| crystal | space group | functional | heat of formation [eV per atom] |
|---|---|---|---|
| Ca3Se4Sn | P4/mmm | r2SCAN+rVV10 | -1.85 |
| O5TaW | P-1 | r2SCAN+U | -2.62 |
| N4SrZr3 | R-3m | DFT (r2SCAN) | -1.76 |
| Hf2Mo2C3 | C2/m | DFT (r2SCAN) | -0.63 |
| ullmannite-type IrSbSe | P213 | r2SCAN+D4 | -0.56 |
| LaYO2(O2) | Cm | DFT (r2SCAN) | -3.15 |
| C3Hf4Pd | P6_3/mmc | r2SCAN+rVV10 | -0.98 |
| ZrPd2P2 | I4/mmm | DFT (r2SCAN) | -0.69 |
| Cr8V | I4/mmm | DFT (r2SCAN) | 0.01 |
| FO2RbSe | Pnma | PBE0 | -1.55 |
| Al3Cu2 | P-3m1 | DFT (r2SCAN) | -0.19 |
| MgSb2 | C2/m | r2SCAN+rVV10 | -0.06 |
| AgAlTe4Zn2 | I-42m | HSE06+D3 | -0.45 |
| ZrTa2N | P4/nmm | DFT (r2SCAN) | -0.94 |
| Lu3NiGa5 | P-62m | DFT (r2SCAN) | -0.71 |
| H7PrRh2 | Cmmm | DFT (r2SCAN) | -0.36 |
| In3O2Sr7 | Cmmm | DFT (r2SCAN) | -1.31 |
| AsCuK2 | Cmcm | HSEsol | -0.42 |
| As4HgIn4Se | R3m | hybrid DFT (HSE06) | -0.35 |
| aluminum tantalate | C2/m | DFT (r2SCAN) | -3.20 |
| As2Ni2O8Sr | R-3 | r2SCAN+U | -1.81 |
| hafnium trisulfide | P2_1/m | r2SCAN+D4 | -1.39 |
| pyrochlore O7Ru2Tl2 | - | DFT (r2SCAN) | -1.05 |
| C4HfTa3 | Pm-3m | DFT (r2SCAN) | -0.80 |